Computed values

r2SCAN on HSE06 geometries predicts that the iridium interstitial (Irᵢ) in low quartz (SiO₂) (charge +2, spin 1/2, about C1 symmetry, nucleus: O with 2 Si at 1.68 to 1.70 Å and 1 Ir at 2.19 Å, 2.19 Å from the atom with the most spin) (remark: in a test radical the isotropic part was over 25% off the all-electron value) has an isotropic ¹⁷O hyperfine coupling a of -2.31 MHz and an axial ¹⁷O hyperfine coupling b (A∥ = a + 2b) of -0.82 MHz.
RPBE//r2SCAN+rVV10 predicts that the etch step (*Ge)2GeCl2 → the surface without it + GeCl2(g) (GeCl2 leaving; once the site has reacted with 1 HCl) on (100) germanium with a 2×1 dimer reconstruction and every dimer atom singly H-terminated (supercell cross-section 1.28 nm²) (remark: r2SCAN+rVV10 missed its lab check on barriers; the saddle may be that of another motion) has an activation barrier of 0.95 eV, a reverse barrier (from the adsorbed products) of -0.16 eV and an overall barrier (largest rise from any state to a later one, desorption included) of 1.11 eV.
DD-PBE0 on HSE06 geometries gives gold incorporated on the silicon sublattice (AuSi) in 3C-SiC (F4̄3m) (3C polytype, charge 0, spin 3/2, about Td symmetry, nucleus: Si with 4 C at 1.85 to 1.89 Å, 3.12 Å from the atom with the most spin, mean of 12 alike) a net spin on the atom (in its Voronoi cell) of 0.018 electrons.
RPBE//rev-vdW-DF2 predicts that OOH on Me-amd-precovered Ir(111) (2.5 Me-amd/nm²) (1.61 nm² cell, Me-amd: N,N'-dimethylacetamidinate) (remark: the same calculation in rev-vdW-DF2 missed its lab check on clean surfaces; an adsorbed state may be short-lived) has a formation energy (against H2O(g) and H2(g)) of 3.60 eV.
hybrid DFT (HSE06) predicts that a Ga dangling bond (backed by three N) with added NH2 near the interface of HfO2 on GaN(0001) (in the GaN, 0.7 Å away from interface 1 with HfO₂, gallium face (0001)) (remark: one site in one model; the passivant also bonds to other atoms; its depth differs with its charge) has a net spin moment (charge state +2) of 0.00 μB.
PBEsol on rescaled r2SCAN geometries predicts that a free-standing 1.17 nm thick (10-10) film of Pt₂Al₃ (P3̄m1) (10 atomic planes, both outermost planes Al, [0001] transport at 300 K) (remark: not checked against measurements) has a ballistic conductance per width (Fermi level shifted by -0.2 eV) of 3.21 G₀/nm, a ballistic conductance per width (Fermi level shifted by -0.1 eV) of 3.20 G₀/nm, a ballistic conductance per width (Fermi level shifted by +0.1 eV) of 3.51 G₀/nm and a ballistic conductance per width (Fermi level shifted by +0.2 eV) of 3.85 G₀/nm.
RPBE on r2SCAN geometries predicts that Be-for-Mo substitution in amorphous Mo₂C (avg. over sites) (remark: not checked against measurements; a learned potential made the glass) has a substitution energy (against bulk Be and bulk Mo) of 0.21 eV.
r2SCAN+rVV10 predicts that Nb5 cluster adsorbed on clean TaC(100) (energetically preferred flat adsorption geometry) has a shortest Nb-Nb distance within the cluster of 2.56 Å, a shortest distance to a surface C atom of 2.03 Å, a net Bader charge on the cluster of 1.57 e, a net Hirshfeld spin moment on the cluster of 2.9 μB and an adhesion energy against the free cluster frozen in this shape (positive if bound) of 17.87 eV.